First-principles data

At the r2SCAN meta-GGA level, the 2p core orbital of phosphorus in Mg2SnSiP4 (space group I-4) (reference: CoP, in space group 62) shows a core-electron binding energy (CEBE) measured from the VB top of 127.28 eV, a XPS chemical shift of -2.22 eV, a core-level shift excluding final-state screening of -2.82 eV and a final-state contribution to the core-level shift of 0.59 eV.
At the r2SCAN meta-GGA level, Sr2Sn3O8 (space group C2/m) shows a mean phonon frequency ⟨ω⟩ for Sr atoms of 146 cm-1, a mean phonon frequency ⟨ω⟩ for Sn atoms of 208 cm-1 and a mean phonon frequency ⟨ω⟩ for O atoms of 431 cm-1.